Computed values

GaMo<sub>2</sub>C MAX phase in P6<sub>3</sub>/mmc, -0.8% [0001] uniaxial strain / r²SCAN / volume 13.3 Å3/atom
AuSi2 in Pbca / SG4 / volume 16.9 Å3/atom
WY<sub>2</sub> in I4/mmm, at 8 GPa / HSE03 / volume 23.4 Å3/atom
SnGa<sub>2</sub>Te in I-42d, +3% [100] uniaxial strain / r²SCAN / volume 30.3 Å3/atom
Cr2BiTe6 in P-31m / GGA-PBEsol / volume 27.4 Å3/atom
Ni<sub>5</sub>Zn in Cmmm / r²SCAN (remark: doubtful) / volume 10.8 Å3/atom
AuCu<sub>5</sub>Mg<sub>8</sub>Ge<sub>2</sub> in C2/m, at 4 GPa / BEEF-vdW / volume 16.2 Å3/atom
Sb<sub>2</sub>AsTe in C2/m / GGA-PBEsol / volume 27.1 Å3/atom